compound & symmetry & method & theoretical largest gap near E_F [eV] & theoretical occupied-unoccupied gap [eV] \\
\hline
titanite-type CaGe₂O₅ & No. 15 & r2SCANh & 4.375 & 4.375 \\